DFT results

- Cr4Mg2CAs [P-3m1]: PET-OMat-S (machine-learned potential) shear modulus (Hill average) 55.05 GPa, Young's modulus (Hill average) 125.1 GPa, elastic constant C11 117.5 GPa, elastic constant C12 -14.48 GPa, elastic constant C13 47.92 GPa, elastic constant C33 171.2 GPa
- HfPtTi2 [Ama2]: MACE-MPA-0 (machine-learned potential) shear modulus (Hill average) 51.55 GPa, Young's modulus (Hill average) 139.9 GPa, Poisson's ratio (Hill average) 0.357, longitudinal speed of sound in a polycrystal 4.525 km/s, transverse speed of sound in a polycrystal 2.134 km/s, elastic Debye temperature 276.9 K